Simulation summary

The O atom (of those within 4 Å) whose 1s level changes most at an O vacancy holding two H (charge 0) in low-density a-InGaZnO₄ model with ρ = 5.24 g·cm⁻³ was studied in LAK on r2SCAN geometries (remark: such values missed their lab check; a learned potential made the glass; some sites include a lasting rearrangement of the glass), where its site-averaged magnitude of C_Q for ¹⁷O (8 sites) equals 3.21 MHz, its unsigned ¹⁷O QCC (C_Q), min. over 8 sites equals 1.10 MHz, its maximum magnitude of the ¹⁷O quadrupolar coupling constant C_Q over 8 sites equals 4.64 MHz and its SD (1σ) of abs(C_Q) for ¹⁷O over 8 sites equals 1.32 MHz.